formula  space group  case  method  remark  result  measured
Li₃Zn  Fm3̄m  -  TM  -  density of states within about 0.2 eV of the Fermi energy 0.449 states/eV per atom; average v_F 7.511 10⁵ m/s  -
AlB3N4  Amm2  -  GFN1-xTB (tight binding)  -  computed lowest direct bandgap 3.239 eV  -
TlHBr2  I4/mcm  -  LDA  doubtful: it includes the strain energy of another functional's geometry  ΔH_f -0.73 eV atom⁻¹  -
YVO4  I41/amd  +2% biaxial strain in the (100) plane, other dimensions held  r²SCAN  -  computed band-gap energy 3.23 eV  unstrained YVO4 (I41/amd): band gap 3.7 eV (host lattice of activated phosphor)
Na2FeRuSe6  R-3  -  TM  -  computed band-gap energy 0.00 eV  -
Ca₂Ga₂O₅  Ima2  +1% biaxial strain in the (001) plane  PBEsol  -  volume 12.2 Å³ per atom  -
ordered AlP₀.₈As₀.₂  R3̄m  -  r²SCAN  -  crystal density 3.360 g/cc; mean nearest-neighbor separation 2.519 Å; a-axis lattice constant 3.589 Å; lattice constant c 44.37 Å; average Al-site bond length (6 nearest neighbors) 2.547 Å  -
Cs₂MgZnAg₂S₄  C222  -  HSE06  -  computed band-gap energy 3.26 eV  -
HgBe2S2Te  P3m1  -  PET-OMAD-S (machine-learned potential)  without LO-TO splitting  highest phonon wavenumber at q = 0 (without LO–TO splitting) 673 1/cm  -
Nb₇W  I4/mmm  -  HSE06  -  Debye temperature derived from elastic moduli 227.2 K  -
Ni₄Pd₃  I4/mmm  -  HSE06  -  computed band-gap energy 0.00 eV  -
Bi2GeO5  Cmc21  -  HSE06  -  onset energy of strong light absorption (abs. coeff. 10/μm) 5.071 eV; power reflection coefficient at 589 nm 13.92 %; real refractive index (589 nm) 2.190; k (589 nm) 0.000; real refractive index (193 nm) 2.586; k (193 nm) 1.451  -
Sr₂MnNbO₆  I4/m  -  PBEsol+DMFT  -  maximum dynamically screened moment of a d shell in the paramagnetic state 3.862 μB; maximum instantaneous local moment of a d shell 3.947 μB  -
Na₂HCl  P4/mmm  -  LDA  -  K_0 29 GPa  -
Nb₃Mo₂Cu₂  R3m  at 1.5 GPa  r²SCAN  -  a-axis lattice constant 2.773 Å; lattice constant c 49.87 Å; crystal density 8.964 g/cc; mean nearest-neighbor separation 2.695 Å; shortest center-to-vertex distance in the Cu coordination polyhedron 2.506 Å; distance from Cu to its farthest first-shell neighbor 2.773 Å  -
Ti₅Pt₄NiGe₅  R3m  at 6 GPa  r²SCAN  -  a-axis lattice constant 4.118 Å; lattice constant c 50.49 Å; crystal density 9.687 g/cc; mean nearest-neighbor separation 2.495 Å; shortest center-to-vertex distance in the Ni coordination polyhedron 2.377 Å; distance from Ni to its farthest first-shell neighbor 2.489 Å  -
La₂Cr₂CSi₂  I4/mmm  at 2 GPa  r²SCAN  -  volume strain ε_V -4.204 %  -
FeWS₂Se₂  C2/m  on the lattice of SnWS2Se2  HLE17  -  computed band-gap energy 0.00 eV  -
Al4CO4  Cmc21  -1% uniaxial strain along [100]  HSE06  -  computed band-gap energy 5.24 eV  -
BaTaCoO6  P312  spins parallel  PBEsol  -  net spin moment 0.22 μB/atom  -
HfSSe  P2  -  HSE06+D3(BJ)  -  ΔH_f -1.25 eV atom⁻¹  -
CaLu₂O₄  Fd3̄m  -  MS1  doubtful  harmonic average of the effective mass of holes over crystal directions 1.763 m₀  -
ZrSn2S6  R-3  -  MS1  doubtful: it includes the strain energy of another functional's geometry  ΔH_f -0.75 eV atom⁻¹  -
Sr3MoO6  P21/c  -  PBEsol  -  computed band-gap energy 2.33 eV  -